Calculated properties

LuAlC (P21/m); r2SCAN+SOC; mean density of states in a window of roughly ±0.4 eV centred on EF: 0.120 states/eV per atom
Ag2HgSnSe2Te2 (Fmm2), Bi substituting for Hg, 1 in 4; r²SCAN; mean density of states in a window of roughly ±0.4 eV centred on EF: 0.141 states/eV per atom